First-principles data

transition-state theory on r2SCAN+rVV10 gives the reaction Mo(CO)6 → Mo(CO)5* + CO at a full inhibitor layer of octylphosphonic acid (bound by OctPO3H2 + OH* → PC8H18O3* + H2O; 4.1 per nm²) on amorphous SiO₂ with 4.1 OH/nm² (A = 1.45 nm², P = 10 Pa) (remark: not checked against measurements; from a constrained structure, not a true saddle; one patch of a glass that a learned potential made; the final products' energy is unknown; the slab has a lower form; with estimated vibrations) a log10 of the net turnover frequency in s⁻¹ at 150 °C, neglecting competing reactions of -66.8, a log10 of the net turnover frequency in s⁻¹ at 250 °C, neglecting competing reactions of -54.1 and a log10 of the net turnover frequency in s⁻¹ at 350 °C, neglecting competing reactions of -45.5.
transition-state theory on rev-vdW-DF2//r2SCAN+rVV10 gives the reaction O-H* + Ge2H6 → O-GeH3* + GeH4 on amorphous HfO2 with 6.7 OH per nm² (1.19 nm² cell, gas at 10 Pa) (remark: this method missed its lab check on sticking probabilities; a higher saddle may lie on the way; an approximate top, which may be no true saddle; one patch of a glass that a learned potential made) a log10 of the net turnover frequency in s⁻¹ at 150 °C, neglecting competing reactions of -6.8, a log10 of the net turnover frequency in s⁻¹ at 250 °C, neglecting competing reactions of -5.6, a log10 of the net turnover frequency in s⁻¹ at 350 °C, neglecting competing reactions of -4.8 and a log10 of the net turnover frequency in s⁻¹ at 450 °C, neglecting competing reactions of -4.2.
transition-state theory on r2SCAN+rVV10 gives the reaction [C4H9S]* + MoCl5 → Cl* + [C4H9S]MoCl4 at a full inhibitor layer of butanethiol (bound by BuSH → C4H9S* + ½ H2; 6.1 per nm²) on bare W(110) (1.48 nm² cell, gas at 10 Pa) (remark: not checked against measurements; each molecule is taken to wait as the bound ion; from a constrained structure, not a true saddle; other bonds change too; the adsorbed precursor is ionized, so this holds only at about one per cell; the separated products may be too high; the top may be a constrained point on the way into the layer; with estimated vibrations) a log10 of the net turnover frequency in s⁻¹ at 250 °C, neglecting competing reactions of -14.2, a log10 of the net turnover frequency in s⁻¹ at 400 °C, neglecting competing reactions of -10.1 and a log10 of the net turnover frequency in s⁻¹ at 550 °C, neglecting competing reactions of -8.5.
transition-state theory on rev-vdW-DF2//r2SCAN+rVV10 predicts that the reaction MoF6 → MoF5* + F* at a full inhibitor layer of acetic acid (bound by AcOH → C2H3O2* + ½ H2; 5.6 per nm²) on bare TiN(100) surface (A = 1.78 nm², P = 10 Pa) (remark: not checked against measurements; each molecule is taken to wait as the bound ion; from a constrained structure, not a true saddle; its electronic state is in doubt; other bonds change too; the adsorbed precursor is ionized, so this holds only at about one per cell; the inhibitors move aside, over an unknown barrier; the product can fall back, so it assumes a further step that takes 1 s; the top may be a constrained point on the way into the layer; with estimated vibrations) has a log10 of the net turnover frequency in s⁻¹ at 250 °C, neglecting competing reactions of -4.9.